1. ordered Hf$_{0.5}$Zr$_{0.5}$Nb$_2$ [F$\bar{4}$3m]: r²SCAN slope of ln(magnetic moment) vs. ln(volume) 7.77, bulk modulus 145 GPa
2. Cu$_3$SnP$_7$ [P2$_1$/m]: r2SCAN with spin–orbit coupling spin splitting ΔE$_{VB}$ 0.00 meV, valence-band linear Rashba/Dresselhaus spin-splitting coefficient 0.00 eV Å, energy separation of the spin-split conduction bands 0.00 meV, SOC-induced spin-splitting parameter α (conduction band) 0.00 eV Å
3. SrScSn [Pnma]: r²SCAN minimum scandium–tin bond distance d$_{min}$ 3.03 Å, minimum strontium–tin bond distance d$_{min}$ 3.45 Å
4. La$_6$Au$_2$S [P2$_1$/c]: r²SCAN DOS at the Fermi level (SOC included) 0.95 per eV per atom
5. Ba$_2$Mg$_3$AlGe$_4$ [P$\bar{4}$m2]: r²SCAN ε$_2$^inter(0.5 eV) 12, ε$_2$^inter(0.75 eV) 8.8, ε$_2$^inter(1 eV) 7.3, ε$_2$^inter(1.25 eV) 8.3, ε$_2$^inter(1.5 eV) 7.7, ε$_2$^inter(2 eV) 15
6. TiPtP [P$\bar{6}$2m]: r²SCAN mean imaginary dielectric constant ε₂ due to interband transitions at wavelengths of 800 to 2500 nm 30
7. Pd$_3$Pt$_4$Sb [I4/mmm]: r²SCAN ρλ along the worst axis 17.3 ×10⁻¹⁶ Ω m²
8. Rb$_3$U$_4$O$_{12}$ [R$\bar{3}$m]: HSE06 magnitude of the largest U magnetic moment within atomic spheres 0.91 μ_B
9. ordered Mg$_{0.5}$Hg$_{0.5}$SnP$_2$ [I$\bar{4}$]: HSE06 calculated lowest direct bandgap 1.35 eV, calculated energy gap including spin-orbit interaction 1.32 eV, calculated min. direct gap (incl. SOC) 1.32 eV
10. K4CeTb3S8 [R-3m]: r2SCAN+rVV10 conduction-band effective mass 0.66 m_0
11. Pd12Au3Zn [P4/mmm]: r²SCAN ΔH$_f$ -0.13 eV atom⁻¹
12. Y$_2$PdSn$_4$ [Amm2]: r²SCAN ΔH$_f$ -0.65 eV atom⁻¹